| Compound | Space group | Method | Computed band gap [eV] |
|---|---|---|---|
| Be2MnI8 | C2/m | hybrid DFT (HSE06) | 0.0 |